First-principles data

When Hf2Ni2InSb (space group I-42d) is calculated with r2SCAN, the Vzz(Hf) is -5.78 ×10²¹ V/m², the asymmetry parameter η of the Hf EFG tensor is 0.99, the absolute value of eQV_zz/h at the hafnium nucleus is 471 MHz, the maximum hafnium nuclear quadrupole resonance (NQR) frequency is 90.2 MHz, the Vzz(Ni) is 2.42 ×10²¹ V/m² and the asymmetry parameter η of the Ni EFG tensor is 0.97.
When CaMnSe2 (space group P-3m1) is calculated with r2SCAN, the n(Mn 3d) per atom summed over filled states is 5.3, the occupied Mn 3d band centre relative to the VBM is -2.91 eV, the n(Se 4p) per atom summed over filled states is 5.2 and the occupied Se 4p band centre relative to the VBM is -2.41 eV.